{"compound": "Ba2Mg(BO3)2(0001) surface", "space_group": "R-3m", "system": "outermost layer Ba, subsurface BO3, from the bulk band edges", "method": "HSE", "CBM depth below vacuum [eV]": -2.2}
{"compound": "TiWO4", "space_group": "P2/m", "system": "(100) surface, ending in O over 2 O and Ti2W, from the bulk band edges", "method": "r2SCAN+U", "CBM depth below vacuum [eV]": 5.0}
{"compound": "Fe(TeO3)F(001) surface", "space_group": "P21/c", "system": "outermost layer F, subsurface FeO, from the bulk band edges", "method": "r2SCAN+U", "CBM depth below vacuum [eV]": 5.8}
{"compound": "NaDyNiWO6(100) surface", "space_group": "P21", "system": "outermost layer O, subsurface O, O and Dy, from the bulk band edges", "method": "r2SCAN+U", "remark": "4f levels left out", "CBM depth below vacuum [eV]": 3.0}
{"compound": "Ag2Sn3Se4 (silver tin selenide)", "space_group": "C2/m", "system": "(001) face, outermost layer Ag, subsurface Se, from the bulk band edges", "method": "r2SCAN+rVV10", "CBM depth below vacuum [eV]": 4.7}
{"compound": "Ba3Sc2O6 (barium scandium oxide)", "space_group": "I4/mmm", "system": "(001) face, outermost layer O, subsurface Ba, from the bulk band edges", "method": "HSE", "CBM depth below vacuum [eV]": 1.3}
{"compound": "RbMg(CO3)F(0001) surface", "space_group": "P-62m", "system": "outermost layer RbF, subsurface MgCO3, from the bulk band edges", "method": "HSE", "CBM depth below vacuum [eV]": -1.1}
{"compound": "luzonite-type InGa3P4(110) surface", "space_group": "P-43m", "system": "outermost layer InGaP2, subsurface P, from the bulk band edges", "method": "HSE", "CBM depth below vacuum [eV]": 3.5}
{"compound": "CoPO3F·3H2O(101) surface", "space_group": "P-1", "system": "outermost layer O, subsurface FH, from the bulk band edges", "method": "r2SCAN+U+rVV10", "CBM depth below vacuum [eV]": 2.7}
{"compound": "Ca6As3P(001) surface", "space_group": "P21/c", "system": "outermost layer half a plane of Ca2As2, subsurface 2 Ca, AsP, 2 Ca and Ca2As2, from the bulk band edges", "method": "r2SCAN+rVV10", "CBM depth below vacuum [eV]": 2.1}
{"compound": "HgCN2(011) surface", "space_group": "P21/c", "system": "outermost layer Hg, subsurface N, C and N, from the bulk band edges", "method": "HSE", "CBM depth below vacuum [eV]": 3.1}
{"compound": "SrMn2As2 (strontium manganese arsenide)", "space_group": "I4/mmm", "system": "(103) face, outermost layer Mn, subsurface As, from the bulk band edges", "method": "HSE", "CBM depth below vacuum [eV]": 3.0}
{"compound": "BaSrFe4O8 (barium strontium iron oxide)", "space_group": "P-31m", "system": "(10-10) face, outermost layer Fe2O3, subsurface Fe2O3, from the bulk band edges", "method": "r2SCAN+U", "CBM depth below vacuum [eV]": 3.7}
{"compound": "PdS2O7(001) surface", "space_group": "P21/c", "system": "outermost layer O (out of SO3), subsurface SO2 (out of SO3) and O, from the bulk band edges", "method": "r²SCAN", "CBM depth below vacuum [eV]": 6.1}
{"compound": "orthorhombic Y2W3O12(011) surface", "system": "outermost layer O (out of 3 O), subsurface O, WO, O, O, O, 2 O (out of 3 O) and O, from the bulk band edges", "method": "r²SCAN", "CBM depth below vacuum [eV]": 3.6}
{"compound": "HfMo2O8 (hafnium molybdenum oxide)", "space_group": "P-3m1", "system": "(0001) face, outermost layer O, subsurface Mo, from the bulk band edges", "method": "r2SCAN+rVV10", "CBM depth below vacuum [eV]": 5.4}